PBEsol on r2SCAN geometries run on an extra Sn atom in amorphous TaB2, relaxed from the largest voids, mean over sites (remark: the same calculation in r2SCAN missed its lab check; a learned potential made the glass; other atoms move most in some hops; single hops understate the barrier to diffusion) finished: minimum single-hop barrier = 2.66 eV, solution energy at the saddle point of the lowest-barrier hop, relative to bulk Sn = 6.17 eV
PBEsol on r2SCAN geometries run on Zr atom dissolved interstitially in amorphous Ni50Zr50, relaxed from the largest voids, mean over sites (remark: the same calculation in r2SCAN missed its lab check; a learned potential made the glass; single hops understate the barrier to diffusion) finished: minimum single-hop barrier = 1.16 eV